Pca2_1 HfO2 (100) slab in vacuum (6 cation layers), substitutions of 2 N for 3 O on both sides, 1 per 25 Å² cell on each, polar c-axis / r2SCAN on r2SCAN+rVV10 geometries (remark: not checked against measurements) / γ_surf (mean of both faces, relative to the crystal and free NH3 and H2O at 0 K) 5.64 J/m2 / energy above the monoclinic bulk (space group P21/c), with NH3 and H2O referenced to the free molecules at 0 K 1545.4 meV per cation / energy of the parent bulk crystal relative to the bulk monoclinic (P21/c) phase 61.7 meV per cation / oxygen-to-nitrogen exchange reaction energy of the bare film with NH3, evolving H2O, per 3 O replaced by 2 N (negative when favoured) 6.219 eV / magnitude of the vacuum-level step across the film 0.01 eV